Simulation summary

crystal & symmetry & expt. & theory & remark & heat of formation [eV atom⁻¹] \\
\hline
Cs₃RbBr₈ & No. 8 & - & HSE06 & - & -1.4 \\
B₄Al₃Sb₄As₃ & No. 160 & - & PBEsol & - & 0.2 \\
ScAg₂Sb & No. 123 & - & PBEsol & - & -0.4 \\
LuPd₂Ag & No. 123 & - & PET-OMat-S (machine-learned potential) & - & -0.8 \\
Zn₂OS & No. 122 & - & LDA & doubtful: it includes the strain energy of another functional's geometry & -1.2 \\
BaMg₂Bi₂O₈ & No. 148 & - & r2SCAN+D3(BJ)-ATM & - & -1.8 \\
orthorhombic bismuth(III) selenide & No. 62 & Bi2Se3 (R-3m): formation enthalpy -145.5 kJ/mol (298.15 K, selected average of experimental determinations) & PET-OMat-S+D3(BJ) (machine-learned potential) & - & -0.4 \\
Ti₂Sn₂O₇ & No. 12 & - & TM & doubtful: it includes the strain energy of another functional's geometry & -2.3 \\
magnesium orthosilicate & No. 164 & Mg2SiO4 (forsterite, Pnma): formation enthalpy -2178 kJ/mol (298 K) & PBEsol+D3(BJ) & doubtful: it includes the strain energy of another functional's geometry & -2.9 \\
HfCuGaAl & No. 47 & - & N12 & - & -0.4 \\
Cu₃TaSe₃Te & No. 160 & - & PET-OMAD-S+D3(BJ) (machine-learned potential) & - & -0.3 \\
CsRbGe₂F₆ & No. 6 & - & PET-MAD-S 1.6 (machine-learned potential) & - & -2.7 \\
Sc2SnN3 & Immm & - & r²SCAN & - & -1.2 \\
Al₄NP₂As & No. 6 & - & HSE06 & - & -0.7 \\
TaZrC₂ & No. 59 & - & r²SCAN & - & -0.9 \\
HfVCN & No. 187 & - & revTPSS & doubtful: it includes the strain energy of another functional's geometry & -1.0 \\
ZrAuAl₂ & No. 123 & - & MS-PBEl & - & -0.7 \\
Hf₂TiVN & No. 123 & - & MS-PBEl & - & -0.6 \\
KAlSnO4 & I-4 & - & PBEsol+D3(BJ) & - & -2.1 \\
CaMgSb & No. 139 & - & r²SCAN & - & -0.9 \\
CaSiTeO₆ & No. 149 & - & PBEsol & - & -2.2 \\
BaSr₂Ca₂Mg & No. 119 & - & MACE-MPA-0 (machine-learned potential) & - & 0.0 \\
In₃Al₂AsSb₄ & No. 160 & - & BEEF-vdW & - & -0.1 \\
CrB4 & Immm & - & RPA@r2SCAN & - & -0.3 \\